Calculations on MgPt2In (P4/mmm) (in the MgNi2In lattice) with DFT-PBEsol yield an ab-plane ρ × λ of 8.133 10⁻¹⁶ Ω m² and a c-axis resistivity scaling figure of merit (ρ_0λ) of 8.228 10⁻¹⁶ Ω m².
With DFT-r2SCAN, we obtain for Pt2CdZn (P4/mmm) an ab-plane ρ × λ of 12.62 10⁻¹⁶ Ω m² and a c-axis resistivity scaling figure of merit (ρ_0λ) of 9.455 10⁻¹⁶ Ω m².
Calculations on CdTaN2 (P4/mmm) with DFT-r2SCAN yield an ab-plane ρ × λ of 11.56 10⁻¹⁶ Ω m² and a c-axis resistivity scaling figure of merit (ρ_0λ) of 14.95 10⁻¹⁶ Ω m².
With r²SCAN+D3(BJ)-ATM, we obtain for La2C (P-3m1) (in the Y2C lattice) an ab-plane ρ × λ of 51.92 10⁻¹⁶ Ω m² and a c-axis resistivity scaling figure of merit (ρ_0λ) of 41.38 10⁻¹⁶ Ω m².
Calculations on ScTiZn (P4/nmm) with DFT-PBEsol yield an ab-plane ρ × λ of 12.06 10⁻¹⁶ Ω m², a c-axis resistivity scaling figure of merit (ρ_0λ) of 35.38 10⁻¹⁶ Ω m², a Voigt-Reuss-Hill Poisson ratio ν_VRH of 0.281, a speed of sound (longitudinal, polycrystalline) of 5.568 km/s, a S-wave velocity of the polycrystalline material of 3.071 km/s and an elastic Debye temperature θ_D of 390.8 K.
With DFT-PBEsol, we obtain for Hf2Zr3Cu (P4/mmm) an ab-plane ρ × λ of 8.850 10⁻¹⁶ Ω m², a c-axis resistivity scaling figure of merit (ρ_0λ) of 20.71 10⁻¹⁶ Ω m², a Voigt-Reuss-Hill Poisson ratio ν_VRH of 0.322, a speed of sound (longitudinal, polycrystalline) of 4.190 km/s, a S-wave velocity of the polycrystalline material of 2.147 km/s and an elastic Debye temperature θ_D of 262.9 K.
Calculations on IrPt3 (I4/mmm) with DFT-r2SCAN yield an ab-plane ρ × λ of 4.582 10⁻¹⁶ Ω m² and a c-axis resistivity scaling figure of merit (ρ_0λ) of 6.101 10⁻¹⁶ Ω m².
With DFT-PBEsol, we obtain for Pt2ZnGa2 (P-3m1) an ab-plane ρ × λ of 10.19 10⁻¹⁶ Ω m², a c-axis resistivity scaling figure of merit (ρ_0λ) of 14.31 10⁻¹⁶ Ω m², a Voigt-Reuss-Hill Poisson ratio ν_VRH of 0.358, a speed of sound (longitudinal, polycrystalline) of 4.245 km/s, a S-wave velocity of the polycrystalline material of 1.996 km/s and an elastic Debye temperature θ_D of 265.5 K.
Calculations on CaN2 (I4/mmm) (on the lattice of SrN2) with GAM yield an ab-plane ρ × λ of 17.03 10⁻¹⁶ Ω m² and a c-axis resistivity scaling figure of merit (ρ_0λ) of 8.062 10⁻¹⁶ Ω m².
Calculations on MgAgInSn (P3m1) (on the lattice of MgPdInSn) with DFT-PBEsol yield an ab-plane ρ × λ of 14.71 10⁻¹⁶ Ω m² and a c-axis resistivity scaling figure of merit (ρ_0λ) of 16.64 10⁻¹⁶ Ω m².
Calculations on Nb2TaMo3 (P4mm) with DFT-PBEsol yield an ab-plane ρ × λ of 6.900 10⁻¹⁶ Ω m², a c-axis resistivity scaling figure of merit (ρ_0λ) of 9.997 10⁻¹⁶ Ω m², a Voigt-Reuss-Hill Poisson ratio ν_VRH of 0.329, a speed of sound (longitudinal, polycrystalline) of 5.659 km/s, a S-wave velocity of the polycrystalline material of 2.860 km/s and an elastic Debye temperature θ_D of 376.3 K.
Calculations on VAu (P4/mmm) (in the VPt lattice) with optB86b-vdW yield an ab-plane ρ × λ of 4.731 10⁻¹⁶ Ω m² and a c-axis resistivity scaling figure of merit (ρ_0λ) of 9.344 10⁻¹⁶ Ω m².
With BEEF-vdW, we obtain for LaCuSb (P-6m2) an ab-plane ρ × λ of 17.87 10⁻¹⁶ Ω m² and a c-axis resistivity scaling figure of merit (ρ_0λ) of 17.60 10⁻¹⁶ Ω m².
Calculations on LaPdIrGe2 (I-4m2) with DFT-PBEsol yield an ab-plane ρ × λ of 14.73 10⁻¹⁶ Ω m², a c-axis resistivity scaling figure of merit (ρ_0λ) of 19.08 10⁻¹⁶ Ω m², a Voigt-Reuss-Hill Poisson ratio ν_VRH of 0.357, a speed of sound (longitudinal, polycrystalline) of 4.072 km/s, a S-wave velocity of the polycrystalline material of 1.922 km/s and an elastic Debye temperature θ_D of 243.2 K.
With DFT-r2SCAN, we obtain for Zr2AgAl (I4/mmm) (in the Zr2ZnAl lattice) an ab-plane ρ × λ of 9.551 10⁻¹⁶ Ω m².
With optB88-vdW, we obtain for tetragonal germanium phosphide an ab-plane ρ × λ of 8.104 10⁻¹⁶ Ω m² and a c-axis resistivity scaling figure of merit (ρ_0λ) of 76.38 10⁻¹⁶ Ω m².
With DFT-PBEsol, we obtain for LaNiGe2 (R-3m) an ab-plane ρ × λ of 19.48 10⁻¹⁶ Ω m² and a c-axis resistivity scaling figure of merit (ρ_0λ) of 19.20 10⁻¹⁶ Ω m².
With DFT-PBEsol, we obtain for CuIn2 (P4/mmm) an ab-plane ρ × λ of 9.513 10⁻¹⁶ Ω m² and a c-axis resistivity scaling figure of merit (ρ_0λ) of 8.303 10⁻¹⁶ Ω m².
Calculations on titanium (P6/mmm) with DFT-r2SCAN yield an ab-plane ρ × λ of 18.32 10⁻¹⁶ Ω m² and a c-axis resistivity scaling figure of merit (ρ_0λ) of 20.69 10⁻¹⁶ Ω m².
With DFT-PBEsol, we obtain for TaIr3Al2 (P4/mmm) an ab-plane ρ × λ of 11.20 10⁻¹⁶ Ω m², a c-axis resistivity scaling figure of merit (ρ_0λ) of 13.34 10⁻¹⁶ Ω m², a Voigt-Reuss-Hill Poisson ratio ν_VRH of 0.271, a speed of sound (longitudinal, polycrystalline) of 5.368 km/s, a S-wave velocity of the polycrystalline material of 3.008 km/s and an elastic Debye temperature θ_D of 412.8 K.
Calculations on Ag2ZnCd (I-4m2) with DFT-r2SCAN yield an ab-plane ρ × λ of 9.094 10⁻¹⁶ Ω m².
With r²SCAN+D3(BJ)-ATM, we obtain for Y2PtCu (P4/mmm) an ab-plane ρ × λ of 10.13 10⁻¹⁶ Ω m² and a c-axis resistivity scaling figure of merit (ρ_0λ) of 8.900 10⁻¹⁶ Ω m².
Calculations on CaIrGaSi (R3m) (in the CaIrGaAl lattice) with DFT-PBEsol yield an ab-plane ρ × λ of 11.95 10⁻¹⁶ Ω m² and a c-axis resistivity scaling figure of merit (ρ_0λ) of 18.03 10⁻¹⁶ Ω m².
Calculations on Ti2InGa (P4/mmm) (in the Ti2InAl lattice) with DFT-r2SCAN yield an ab-plane ρ × λ of 9.231 10⁻¹⁶ Ω m² and a c-axis resistivity scaling figure of merit (ρ_0λ) of 45.90 10⁻¹⁶ Ω m².